Simulation summary

hexagonal SnCoTh in P-62m was studied in r²SCAN, where its ratio of the second-greatest to the greatest of the three principal plasma energies equals 0.54, its share of sunlight that a flat surface absorbs equals 44 %, its transmittance of daylight through a film 200 nm thick equals 0.00 %, its plasmonic quality −ε1/ε2 at 555 nm equals 0.00, its reflectance at 555 nm equals 53 % and its contrast of the reflectance between polarisations at 555 nm equals 3 points.